{"formula": "wurtzite GaN with Li on 4.17% of the cation sites and P on 4.17% of the cation sites", "case": "stress-free, one quasi-random Ga44Li2P2N48 cell, uniform polarization reversal through the layered hexagonal structure", "xc": "r2SCAN+rVV10", "volume per cation site (at the transition state) [Å³]": 21.97, "c/a ratio (at the transition state)": 1.437, "calculated band gap (at the transition state) [eV]": 1.67}
{"formula": "AlN, layered hexagonal, buckling suppressed by constraint, cation-site dopants Mg (16.7%) and Hf (16.7%)", "case": "lattice-matched in plane to wurtzite (0001), biaxially strained by +1%, one SQS supercell (Al₃₂Mg₈Hf₈N₄₈)", "xc": "r2SCAN+rVV10", "volume per cation site [Å³]": 20.63, "c/a ratio": 1.365, "mean in-plane stress (positive if tensile) [GPa]": -20.1}
{"formula": "Si:Hf₀.₇₅Zr₀.₂₅O₂ in the antipolar Pbca phase, 3.12 cation% Si", "case": "zero pressure, one Hf₂₃Zr₈SiO₆₄ SQS", "xc": "r2SCAN+rVV10", "volume per cation site [Å³]": 32.88}
{"formula": "Be-doped wurtzite ZnO with Be on 25% of cation sites", "case": "(0001) film, equibiaxial strain +3%, one SQS realization (Zn₃₆Be₁₂O₄₈), lowest unconstrained path found for polarization switching in 48 f.u.", "xc": "r2SCAN+rVV10", "volume per cation site (at the transition state) [Å³]": 21.47, "c/a ratio (at the transition state)": 1.540, "calculated band gap (at the transition state) [eV]": 1.99}
{"formula": "Ti:HfO₂ in the antipolar Pbca phase, 12.5 cation% Ti", "case": "film constrained in plane to the (001) net of the polar phase, biaxially strained by +2%, own lowest-energy orientation, alloy modeled by one Hf₂₈Ti₄O₆₄ SQS", "xc": "r2SCAN+rVV10", "volume per cation site [Å³]": 32.92, "mean in-plane stress (positive if tensile) [GPa]": 8.0}
{"formula": "lithium- and aluminum-codoped wurtzite ZnO, with 8.33% and 8.33% of cation sites occupied, respectively", "case": "σ = 0, Zn₄₀Li₄Al₄O₄₈ SQS (one configuration), homogeneous P reversal, wurtzite → h-BN-like → inverted wurtzite", "xc": "r2SCAN+rVV10", "volume per cation site (at the transition state) [Å³]": 21.93, "c/a ratio (at the transition state)": 1.323, "calculated band gap (at the transition state) [eV]": 1.50}
{"formula": "lithium- and titanium-codoped wurtzite GaN, with 2.08% and 4.17% of cation sites occupied, respectively", "case": "zero stress, single Ga₄₅Ti₂LiN₄₈ SQS, lowest-energy unconstrained switching path found, 48 f.u. reversed", "xc": "r2SCAN+rVV10", "volume per cation site (at the transition state) [Å³]": 23.23, "c/a ratio (at the transition state)": 1.640, "calculated band gap (at the transition state) [eV]": 2.03}
{"formula": "polar orthorhombic (Pca21) HfO2 with Gd on 6.25% of the cation sites and compensating vacancies on 1.56% of the O sites", "case": "(001) film at +2% biaxial strain, one quasi-random Hf30Gd2O63 cell, uniform polarization reversal with the polar and spacer layers swapping roles", "xc": "r2SCAN+rVV10", "remark": "4f levels left out", "volume per cation site (at the transition state) [Å³]": 34.83, "calculated band gap (at the transition state) [eV]": 3.83}